Simulation summary

* Pb4Sn2S2TeSe3 [C2, no. 5]: AM05 (remark: doubtful: the cell and its end members may not have kept one structure) energy of mixing ΔE_mix (reference states: Pb2SnSSe2 and Pb2SnSTe2, both in space group Imm2) 8.092 meV per atom